Computed values

crystal & space group & case & method & remark & result \\
\hline
ordered Al$_{0.5}$Ga$_{0.5}$N & P3m1 & +2.4% uniaxial strain along [11-20] & DFT-r2SCAN & - & m$_h$* (harmonic average over directions) 0.623 m₀; strain energy E$_s$ 5.792 meV per atom; axial stress under uniaxial loading (tensile positive) 7.121 GPa \\
Co2PdPt2 & C2/m & on the lattice of Co2PdNi2 & DFT-r2SCAN & - & N(E) within ~0.2 eV of E$_F$ 0.720 states/eV per atom; spin polarization ratio near the Fermi energy -57.27 %; highest spin moment of any atom 1.924 μB \\
zinc copper molybdenum oxide ZnCuMo$_2$O$_8$ & P$\bar{1}$ & at 4 GPa & DFT-PBEsol & - & volume per atom 10.8 A^3/atom \\
Cu2CdZrTe4 & Aem2 & - & PET-MAD-S 1.6 (machine-learned potential) & without LO-TO splitting & ω$_{max}$(Γ) 225 cm-1 \\
AsGa$_6$Sb$_5$ & C222 & - & PET-MAD-S 1.6 (machine-learned potential) & - & incompressibility 51 GPa \\
Co9AuSn2 & P-3m1 & - & DFT-r2SCAN & - & computed bandgap 0.00 eV \\
Al$_5$Ge$_4$Rh$_2$SnY$_6$ & Amm2 & - & r²SCAN-L & doubtful: it includes the strain energy of another functional's geometry & ΔH$_f$ -0.86 eV/atom \\
barium lead sulfide Ba$_2$PbS$_3$ & P$\bar{3}$m1 & P3m1 order with 17% unlike pairs & PET-OMat-S (machine-learned potential) & - & ΔE relative to the P$\bar{3}$m1 ordered structure (33% unlike pairs) 0.562 meV per atom \\
Ag$_9$Cu intermetallic & C2/m & +2% uniaxial strain along [001] & PET-OMat-S (machine-learned potential) & - & strain energy E$_s$ 0.836 meV per atom; axial stress under uniaxial loading (tensile positive) 0.671 GPa \\
RuCo$_6$ intermetallic & C2/m & - & DFT-r2SCAN & doubtful: it includes the strain energy of another functional's geometry & ΔH$_f$ 0.08 eV/atom \\
Ag$_2$MnSb$_2$Se$_6$ & C2/m & on the lattice of Ag2Sb2MnS6 & DFT-PBEsol & - & N(E) within ~0.4 eV of E$_F$ 0.355 states/eV per atom; spin polarization ratio near the Fermi energy 23.24 %; VRH shear modulus G 26.89 GPa; E$_{Hill}$ 73.65 GPa; highest spin moment of any atom 3.229 μB; ν$_H$ 0.369 \\
Co2PtPd & P4/nmm & - & EAM (force field) & - & volume per atom 12.9 A^3/atom \\